First-principles data

formula, space group, method, electronic DOS in a window of about ±0.2 eV centered on the Fermi energy [states/eV per atom]
LaYC₄, Cmmm, r2SCAN, 0.289